DFT results

PBEsol predicts that the (001) MnP-type zirconium monotelluride surface (10.5 Å film) has a work function of 3.86 eV. optB88-vdW gives the (100) As2Pd2Sr surface (space group No. 139) (4.4 Å film) a density of states within about 0.2 eV of the Fermi energy of 0.414 states/eV per atom. PET-MAD-S 1.6 (machine-learned potential) gives a neutral germanium-on-silicon antisite defect (GeSi) in Ge3N8Si3 (space group No. 166) (28-atom cell, from the pure elements) a formation enthalpy of 2.75 eV. r2SCAN predicts that TaW7 (space group No. 115) has a cell volume per atom of 16.4 Å³ per atom. PBEsol gives Pd2Pt2Si3Ge (space group Pm) a density of states within about 0.4 eV of the Fermi energy of 0.266 states/eV per atom and a ΔE_mix vs. Pmc21 PdPtGe2 and Pmc21 PdPtSi2 of 1.107 meV per atom. Experimentally, bulk LiTaO3 (R3c) has a smallest direct gap of 4.9 eV (298 K). revPBE gives the (11-20) ferroelectric lithium tantalate surface (10.2 Å film) a calculated direct gap Eg,dir of 3.392 eV. PET-OMat-S (machine-learned potential) gives tellurium-site chlorine (ClTe) in hafnium ditelluride (HfTe2) (space group No. 164) (1 in 18) (remark: doubtful: it includes the strain energy of another functional's geometry) an energy of substitution of -1.32 eV. r2SCAN gives the (100) CuPSiZr surface (space group No. 129) (7.1 Å film) (remark: doubtful: it includes the strain energy of another functional's geometry) an E_surf of 1.91 J m⁻². vdW-DF-cx gives C2SiSn (space group No. 115) a calculated energy gap of 1.08 eV. PW91 predicts that rock-salt TiN (space group Fm-3m) has a density of states within about 0.2 eV of the Fermi energy of 0.409 states/eV per atom and a mean magnitude of the group velocity on the Fermi surface of 7.227 10⁵ m/s. In the lab, MgSe (zinc blende, F-43m) shows a band gap of 4.05 eV (300 K). rSCAN predicts that NaCl-type magnesium selenide has a calculated energy gap of 2.44 eV. PBE predicts that cesium hydrogen selenate (CsHSeO4) (space group No. 14) (remark: doubtful: it includes the strain energy of another functional's geometry) has a formation energy from the elements of -1.12 eV/atom. PBEsol predicts that the (110) B2 CuZn surface (10.3 Å film) has a nearest-neighbor distance averaged over all atoms of 2.503 Å, a height difference between the highest and lowest nuclei in the film of 8.436 Å and a closest atom–atom distance of 2.474 Å. PBEsol gives BaPtSi (space group P213) a cell volume per atom of 24.2 Å³ per atom. RPBE gives the (100) CaMnSi surface (space group No. 129) (9.8 Å film) a work function of 2.71 eV. r²SCAN+SOC predicts that tin-site gallium (GaSn) (site 1 of 2) in C2Ge3Si3Sn2 (space group No. 1) (1 in 6) has a density of states within about 0.4 eV of the Fermi energy of 0.086 states/eV per atom.